Computed values

1. SmCoIn$_{5}$ [P4/mmm], neutral vacant Co site, supercell of 28 atoms: GGA-PBEsol (remark: not the ground state) density of states within about 0.4 eV of the Fermi level 1.527 states/eV per atom, spin polarisation near the Fermi level 71.52 %, net spin moment of the cell 23.33 μB, largest spin moment on one atom 5.609 μB
2. TiNbCo$_{5}$Al [P4/mmm], neutral vacant Nb site, supercell of 32 atoms: GGA-PBEsol density of states within about 0.4 eV of the Fermi level 0.850 states/eV per atom, spin polarisation near the Fermi level -42.20 %, net spin moment of the cell 7.834 μB, largest spin moment on one atom 1.086 μB
3. ZrZn$_{3}$ [P6$_{3}$/mmc], Nb-on-Zr substitution, substituted fraction x = 1/6: HSE06 density of states within about 0.4 eV of the Fermi level 0.317 states/eV per atom
4. CoCu$_{6}$Al$_{3}$ [P3m1]: LDA+SOC density of states within about 0.4 eV of the Fermi level 0.476 states/eV per atom, largest spin moment on one atom 0.800 μB, largest orbital moment on one atom, in size 0.071 μB